Computed values

We ran DFT (PBE) on an isolated sheet of HfSnPt2S8 (remark: doubtful: it includes the strain energy of another functional's geometry) and found that its mixing energy relative to isostructural HfPtS4 and SnPtS4 sheets is 19.68 meV atom⁻¹.